First-principles data

Compound & Functional & Remark & Standard deviation over samples of the activation energy of the defect's diffusivity (charge +2, 100 to 400 °C) [eV] \\
\hline
V_O defect in amorphous InGaZnO$_4$ with a low density of 4.75 g/cm³ & r²SCAN + transition-state theory & a learned potential made the glass; not checked against measurements & 0.23 \\